crystal  space group  case  functional  electron work function [eV]
MgPt₇Ge₂ (101)  I4/mmm  Pt termination above Ge, Pt and Pt  DFT-r2SCAN  5.20
Ta₂Ge (110)  I4/mcm  Ta termination above 2 Ge  DFT-r2SCAN  4.17
Ba₂Zr₆O₁₃ (100)  C2/m  half a plane of O termination above Ba  DFT-r2SCAN  2.73
B20 AuBe (111)  -  half a plane of Au termination above 3 Be  DFT-r2SCAN  4.55
C15 LuFe2  Fd-3m  (100) surface, ending in 2 Fe over Lu  DFT-r2SCAN  3.79
L12 FePd₃ (110)  -  2 Pd termination above FePd  DFT-r2SCAN  4.41
Sn5Se7  C2/m  (001) surface, ending in Se over Sn  r2SCAN+rVV10  4.87
Zr₂GaC (101̄4)  R3̄m  Zr termination above GaC  DFT-r2SCAN  3.51
SrNi₂Sn₂ (101)  P4/nmm  half a plane of Sr termination above NiSn  DFT-r2SCAN  3.00
LaAuBi₂ (101)  P4/nmm  Bi termination above AuBi  r2SCAN+rVV10  4.11
La₃Ge₃Cl₂ (010)  C2/m  La₃Ge₃Cl₂ termination above La₃Ge₃Cl₂  r2SCAN+rVV10  3.63
NbFeGe (011)  Amm2  half a plane of Fe termination above NbFeGe  DFT-r2SCAN  4.25
Sc4CSb2  I4/mmm  (101) surface, ending in half a plane of Sb over Sc  DFT-r2SCAN  3.57
Co₂NbSn (110)  Fm3̄m  Co₂NbSn termination above Co₂NbSn  DFT-r2SCAN  4.65
Co3Pt5  P4/mmm  (100) surface, ending in Co2Pt2 over CoPt3  DFT-r2SCAN  4.64
Sc6Ir7Al16  Fm-3m  (110) surface, ending in half a plane of Al over Sc2Ir3Al8  DFT-r2SCAN  4.39
Mg3GeN  Pm-3m  (100) surface, ending in Mg2N over MgGe  DFT-r2SCAN  3.43
SrMg₃Ga (100)  P2₁/m  Mg termination above Sr  DFT-r2SCAN  3.05
Y₂IrPtSi₄ (001)  Amm2  Y termination above Si  DFT-r2SCAN  2.37
La₄As₃ (211)  I4̄3d  La termination above As  r2SCAN+rVV10  1.88
Sc2In  P63/mmc  (0001) surface, ending in half a plane of Sc over ScIn  DFT-r2SCAN  3.04
MnAl10  Fd-3m  (111) surface, ending in 3 Al over 3 Al and 6 Al  DFT-r2SCAN  4.32
BaSrAuO₃ (201̄)  C2/m  half a plane of Ba termination above O  DFT-r2SCAN  2.93
MnCo₅Al₆ (001)  Cmmm  half a plane of MnCo₂ termination above 3 Al  DFT-r2SCAN  4.07
L12 CrPt3  Pm-3m  (100) surface, ending in 2 Pt over CrPt  DFT-r2SCAN  5.37
Au₃Sn₂Sb₂ (401̄)  C2/m  Sn termination above Au  r2SCAN+rVV10  4.51
Mg₅Rh₂ (101̄0)  P6₃/mmc  half a plane of Mg termination above Mg  DFT-r2SCAN  3.65
DyCrB₄ (211)  Pbam  DyCrB₄ termination above DyCrB₄  DFT-r2SCAN  4.09
Ca₂PtRhO₆ (001)  C2/m  O termination above Rh  DFT-r2SCAN  5.74
SrCa₁₉ (001)  P4/mmm  2 Ca termination above SrCa  DFT-r2SCAN  2.76
ThP₇ (thorium heptaphosphide)  P2₁2₁2₁  (010) slab, P termination above half a plane of P and 3 P  DFT-r2SCAN  5.11
Ba2Cu3P4  Ibam  (010) surface, ending in half a plane of Cu over Ba  DFT-r2SCAN  2.66